Q: What does optB86b-vdW give for the PtSe2/In2Te3 heterobilayer with polar α-In2Se3-type In2Te3 (2×2/√3×√3 interface, twist θ = 30°, polar sheet strained to commensurability, its P away from PtSe2, contact on its CN = 6 side) (remark: not checked against measurements)?
A: The electrostatic potential step (vacuum above minus below) is -0.956 V.

Q: What does rev-vdW-DF2 give for monolayer AlSe isostructural with GaSe, on a monolayer of polar Ga2Se3 isostructural with α-In2Se3 (1×1 over 1×1 cells, lattice matched by straining the polar layer, polar layer's dipole directed away from GaSe-type AlSe at its sixfold side) (remark: not checked against measurements)?
A: The electrostatic potential step (vacuum above minus below) is -1.000 V.